We ran DD-RSH-CAM on a substitutional lead impurity at the dysprosium site in cubic Dy2O3 (lattice site of multiplicity 8 and Wyckoff letter a, bonded to 6 O, bond lengths averaging 2.28 Å) and found that its distance from the Pb atom to its nearest neighbour, O (charge -3) is 2.44 Å and its displacement of the Pb atom from the lattice site (charge -3) is 0.60 Å.
When a Pb dopant on a Nb site (Pb_Nb) in B-Nb2O5 is calculated with DFT (r2SCAN), the distance from the Pb atom to its nearest neighbour, O (charge +1) is 2.09 Å, the displacement of the Pb atom from the lattice site (charge +1) is 0.11 Å, the distance from the Pb atom to its nearest neighbour, O (charge -1) is 2.05 Å, the displacement of the Pb atom from the lattice site (charge -1) is 0.05 Å, the distance from the Pb atom to its nearest neighbour, O (charge -3) is 2.28 Å and the displacement of the Pb atom from the lattice site (charge -3) is 0.41 Å.